[PBEsol] Fe6ZnGe (space group P4/mmm): average volume per atom = 11.6 Å^3/atom
[rSCAN] antifluorite Mg2Si, +1% (111) biaxial strain: calculated band gap = 0.34 eV [lab value: unstrained Mg2Si (antifluorite, Fm-3m): band gap 0.78 eV (indirect, extrapolated to 0 K, electrical measurements)]
[LDA] CsRbMgSe2 (space group I-4m2) (remark: without LO-TO splitting): top zone-centre optical mode = 209 1/cm
[PBEsol+D3(BJ)] LiNbO3-type ZnSnO3 (space group R3c), +2.25% uniaxial strain along [0001], other dimensions held: calculated band gap = 1.13 eV [lab value: unstrained ZnSnO3 (R3c): band gap 3.4 eV]